Computed values

compound & symmetry & system & theory & closest antimony–germanium distance, charge state 0 [Å] & Sb off-site displacement, q = 0 [Å] & closest antimony–germanium distance, charge state -1 [Å] & Sb off-site displacement, q = -1 [Å] \\
\hline
Ge4Se3S & P-1 & Sb on S's site, an ordered alloy & DD-RSH-CAM & 2.71 & 0.23 & 2.70 & 0.23 \\